Computed values

H2Cd2SiO5 [Imm2, #44] by r²SCAN => formation energy -1.7 eV per atom
Ta3Nb2VN6 [P3, #143] by MACE-MPA-0 (machine-learned potential) => formation energy -0.9 eV per atom